Computed values

MgTi3Rh4 in R-3m by r²SCAN → wavelength of the reflectance dip 630 nm, minimum reflectance of the dip 46 %